With r²SCAN, we obtain for Fe2SbO6 in P-42_1m a ρ_calc of 5.70 g/cc, a decomposition energy (negative if stable) of 30 meV per atom and a cohesive energy (E_coh) of 4.73 eV per atom.
With r²SCAN, we obtain for LaPt2Si2 in I4/mmm a ρ_calc of 10.59 g/cc, a decomposition energy (negative if stable) of 102 meV per atom, a cohesive energy (E_coh) of 6.01 eV per atom and a D(EF) of 0.56 per eV per atom.
Calculations on Cs4AsI in I4_1/amd with r2SCAN+rVV10 yield a ρ_calc of 3.66 g/cc, a decomposition energy (negative if stable) of 32 meV per atom and a cohesive energy (E_coh) of 2.15 eV per atom.
With r2SCAN+rVV10, we obtain for Ag2PdBr4 in P2_1/c a ρ_calc of 6.19 g/cc, a decomposition energy (negative if stable) of 19 meV per atom and a cohesive energy (E_coh) of 2.79 eV per atom.
With r2SCAN+rVV10, we obtain for Cs4Au6S5 in P31m a ρ_calc of 6.59 g/cc, a decomposition energy (negative if stable) of -2 meV per atom and a cohesive energy (E_coh) of 3.50 eV per atom.
Calculations on BaSrOSe in P4/nmm with r²SCAN yield a ρ_calc of 4.90 g/cc, a decomposition energy (negative if stable) of 75 meV per atom and a cohesive energy (E_coh) of 4.91 eV per atom.
With r²SCAN, we obtain for post-perovskite calcium iridate a ρ_calc of 8.24 g/cc, a decomposition energy (negative if stable) of -2 meV per atom, a cohesive energy (E_coh) of 5.45 eV per atom and a D(EF) of 0.24 per eV per atom.
Calculations on AlSbO4 in P21212 with PBE yield a ρ_calc of 5.64 g/cc and a cohesive energy (E_coh) of 5.10 eV per atom.
With r²SCAN, we obtain for copper aluminum disulfide in F-43m a ρ_calc of 3.48 g/cc, a decomposition energy (negative if stable) of 130 meV per atom and a cohesive energy (E_coh) of 4.19 eV per atom. When CuAlS2 (chalcopyrite, I-42d) is measured, the density is 3.47 g/cm³.
Calculations on EuB2O2F4 in P1 with r²SCAN yield a ρ_calc of 4.58 g/cc, a decomposition energy (negative if stable) of 57 meV per atom and a cohesive energy (E_coh) of 5.87 eV per atom.
Calculations on rubidium aluminum sulfate in P-3m1 with r²SCAN yield a ρ_calc of 2.93 g/cc, a decomposition energy (negative if stable) of 36 meV per atom and a cohesive energy (E_coh) of 4.75 eV per atom.
With r2SCAN+U, we obtain for Sr2CoTcO6 in P-1 a ρ_calc of 5.83 g/cc.